(NH4)2CrO4 (C2/m): calculated and measured properties

Formation energy: lab: -279 kcal/mol, or -0.8066 eV/atom (formation enthalpy, 298 K); -276.9 kcal/mol, or -0.8005 eV/atom (formation enthalpy, 298 K); -1167.3 kJ/mol, or -0.80655 eV/atom (formation enthalpy, 298 K); -282.6 kcal/mol, or -0.817 eV/atom (formation enthalpy, single crystal, 298 K) | calculated: r2SCAN+rVV10 -0.968 eV/atom
Density: lab: 1.91 g/cm³ (monoclinic, 285 K); 1.89 g/cm³ (printed as specific gravity); 1.9 g/cm³ (from specific gravity); 1.886 g/cm³ | calculated: r2SCAN+rVV10 1.99 g/cm³